DFT results

| Compound | Space group | Theory | Remark | Result |
|---|---|---|---|---|
| CaAgCsTe$_{2}$ | I$\bar{4}$m2 | PET-OMat-S+D3(BJ) (machine-learned potential) | - | elastic tensor component C$_{44}$ 9.92 GPa; Poisson's ratio (Voigt–Reuss–Hill average) 0.272; longitudinal wave speed c$_{L}$ in a polycrystal 2.582 km s⁻¹; v$_{t}$ (polycrystal) 1.445 km s⁻¹; Debye characteristic temperature from elastic data 145.6 K |
| Pt$_{2}$HfCa | P4/mmm | PET-OMat-S (machine-learned potential) | without LO-TO splitting | highest phonon wavenumber at q = 0 (without LO–TO splitting) 190 1/cm |